Simulation summary

The reaction AlEt3 → AlEt2* + Et* (AlEt3 = triethylaluminium) at a full inhibitor layer of (dimethylamino)trimethylsilane (bound by SiMe3(NMe2) → SiC5H14N* + ½ H2; 2.0 per nm²) on clean tungsten (110) surface (supercell area of 1.48 nm²) was studied in r2SCAN+rVV10, where its reacting Al-C distance at the transition state equals 2.34 Å, its reacting Al-W distance at the transition state equals 2.74 Å and its reacting C-W distance at the transition state equals 2.46 Å.